Computed values

* monoclinic Ba8 Cu1 Ga2 (C2/m), K_Ba center (next to 1 Cu and 3 Ga), doped with 12.5% potassium: r²SCAN density of states within about 0.4 eV of the Fermi energy 0.976 states/eV per atom
* tetragonal Pt1 Ta4 (I4/m), Ni_Pt center, 1 in every 5 substituted: HSE06 density of states within about 0.4 eV of the Fermi energy 0.617 states/eV per atom
* tetragonal Fe2 Ni2 Pd1 Pt1 (P4/mmm): HSE06 (remark: doubtful: the cells may be in different spin or electronic states, so their differences needn't come from the stated change) net magnetization 1.53 μ_B/atom
* cubic Hg1 Mg1 Tl1 Y1(110) surface (F-43m), 12.7 Å thick: r²SCAN WF 3.91 eV
* rhombohedral Ag3 Cu1 (R-3m): GGA-PBEsol calculated bandgap 0.00 eV
* monoclinic Ba2 Sn1 Te3 (C2/c): r²SCAN calculated bandgap 2.04 eV
* rhombohedral Ge4 Ti6 Zr1(0001) surface (R-3m), 14.0 Å thick: r²SCAN surface energy 1.83 J/m²
* trigonal C1 Hf2 N2 V1(11-20) surface (P3m1), 9.4 Å thick: SG4 WF 3.16 eV
* tetragonal Mo1 O6 Sc2 (P4₂/mnm): SOGGA calculated largest gap near E_F 1.845 eV, calculated E_gap (HOMO-LUMO) 1.845 eV
* tetragonal Cu1 Pd1 Sn1 (P4/nmm): PET-OMat-S (machine-learned potential) average volume per atom 17.2 Å³ per atom
* tetragonal Cu2 Mg1 Mn1 S4(100) surface (I-42m), 13.3 Å thick: LDA density of states within about 0.2 eV of the Fermi energy 0.301 states/eV per atom, spin polarization around the Fermi energy 98.97 %, maximum atom-resolved spin moment 3.940 μ_B
* cubic Sn1 Ti3 (Pm-3m), Si_Ti center, 1 in every 24 substituted: HSE06 substitutional energy -0.41 eV
* tetragonal Nb1 Ru3 Ta1 Ti1 (P4mm), Nb_Ta⁰ center, periodic cell with 24 atoms: r2SCAN+SOC density of states within about 0.4 eV of the Fermi energy 0.709 states/eV per atom
* Al4 Au1 Pd1, (101)-cut slab, thickness ≈ 14 Å, indexed as {111} in the underlying cubic cell, Ga substituted for the outermost Al: optB86b-vdW WF 4.59 eV
* tetragonal Cu2 Mg1 Se4 Sn1 (P-42m): HSE06 bulk modulus B 56 GPa
* Mg5Ga4Al4 (I4/m): HSE06 density of states within about 0.4 eV of the Fermi energy 0.312 states/eV per atom